Computed values

Crystal; Space group; System; Theory; Remark; Bulk modulus [GPa]
α-CaH2; -; -; DFT (PBEsol); -; 50
SrCd3Ga2; P6/mmm; cell parameters taken from SrAg3Ga2; DFT (r2SCAN); -; 89
KGaGeO4; I-4; -; PBEsol+D3(BJ); -; 51
SrCd2Bi2; P-3m1; -; DFT-LDA; -; 44
KYS2; R-3m; -; DFT (r2SCAN); -; 47
Sc2Co3Fe; P6_3/mmc; -; SevenNet-l3i5 (machine-learned potential); -; 119
Si3As4; P-43m; -; DFT (r2SCAN); -; 66
BaCaBiBr; R-3m; cell parameters taken from BaCaSbBr; DFT (PBEsol); -; 33
Pd4Ag2MgZn; P4/mmm; -; DFT (PBEsol); -; 145
Hg2Cd3S3Se2; R3m; -; PET-OMat-S (machine-learned potential); -; 48
V2Ru; I4/mmm; -; DFT-LDA; -; 275
CaLa2O4; Fd-3m; -; MACE-MPA-0 (machine-learned potential); -; 85
Ba4PtAu; C2/m; -; DFT (r2SCAN); -; 14
PbSnS3; P4/mbm; -; MACE-MPA-0 (machine-learned potential); -; 55
TiFe2Zn; P4/mmm; cell parameters taken from TiFe2Cd; DFT (r2SCAN); doubtful; 68
InAlCl6; C2; -; vdW-DF2; -; 20